Simulation summary

When tetragonal CaYPt2 (space group P4/mmm) is calculated with PBEsol, the K_0 is 90 GPa. When trigonal MoTaNbC3 (space group P-3m1) is calculated with PET-OMat-S (machine-learned potential), the K_0 is 305 GPa.